Calculated properties

Formula  Case  Functional  Remark  Electron work function [eV]
orthorhombic FeTe2(010) surface  15.4 Å film  PBEsol  doubtful  4.77